Simulation summary

formula & symmetry & case & functional & remark & result \\
\hline
ordered Sc$_{0.25}$Al$_{0.75}$N & P3m1 & - & HSE06 & - & calculated E$_{g}$ 4.23 eV \\
BaLaZn$_{2}$Si$_{2}$ & C2/m & - & HSE06 & - & volume 24.8 Å³/atom \\
CsAuCdSe$_{2}$ & Cmme & +1.5% equibiaxial strain in (001), other strain components zero & HSE06 & - & calculated E$_{g}$^dir 3.137 eV \\
Nb$_{8}$Cu & I4/mmm & - & GFN1-xTB (tight binding) & - & volume 18.5 Å³/atom \\
TiSn$_{2}$SSe$_{5}$ & P3m1 & - & r²SCAN+rVV10 & without LO-TO splitting & maximum zone-center phonon frequency (no LO-TO splitting) 331 1/cm \\
CaGeIn4Se8 & R3m & on the lattice of CaGeIn4S8 & r2SCAN & doubtful: a control may not isolate what it is meant to, or may not be quite as described & ⟨d$_{NN}$⟩ 2.599 Å; average distance from the Se site to its 4 nearest neighbors 2.740 Å \\
Sc$_{2}$ZnAl$_{3}$ & R-3m & - & LDA & - & formation enthalpy -0.53 eV per atom \\
VSe$_{2}$ & R3m & at 4 GPa & rVV10 & - & min. optical phonon freq. at Γ (imag. as negative) 127.1 1/cm \\
ZrRu$_{2}$Sn & Fm-3m & - & PBEsol & - & density of states within about 0.4 eV of the Fermi energy 0.223 states/eV per atom \\
La$_{2}$BiSb & P4/mmm & - & HSE06 & - & density of states within about 0.2 eV of the Fermi energy 0.071 states/eV per atom; shear modulus (VRH average) 32.12 GPa; VRH Young's modulus 80.40 GPa; single-crystal elastic constant C11 94.39 GPa; single-crystal elastic constant C12 51.93 GPa; single-crystal elastic constant C13 15.36 GPa \\
Zn3Cd2S2Te3 & Cm & - & HSE06 & - & Cd–neighbour distance averaged over the 4 closest atoms 2.694 Å; Zn–neighbour distance averaged over the 4 closest atoms 2.565 Å \\
ScAsO4 & P2/c & - & PBEsol & - & min. optical phonon freq. at Γ (imag. as negative) 150.3 1/cm; mean high-frequency relative permittivity 4.813; direction-averaged n(0) 2.194 \\